Computed values

chalcopyrite MgGeSb₂
functional: GGA-PBEsol
formation energy: -0.04 eV per atom

Be4SeS3 in I4mm
functional: r2SCAN+D3(BJ)
formation energy: -1.00 eV per atom

ZnAg₃ in Pm3̄m
functional: OFR2
formation energy: -0.02 eV per atom

RbMg₄Sb₃ in P4/mmm
functional: HSE
remark: doubtful: it includes the strain energy of another functional's geometry
formation energy: -0.58 eV per atom

ordered Mg₀.₅Cd₀.₅Cu₂O₃ in Pmm2
functional: MACE-MPA-0 (machine-learned potential)
formation energy: -1.09 eV per atom

Ge₃S₂Se in Cmcm
functional: PET-OMAD-S (machine-learned potential)
formation energy: -0.26 eV per atom

Ti₂Ru₃IrAl₂ in P4/mmm
functional: OFR2
formation energy: -0.84 eV per atom

BiAlPAs in R3m
functional: SevenNet-l3i5 (machine-learned potential)
formation energy: -0.14 eV per atom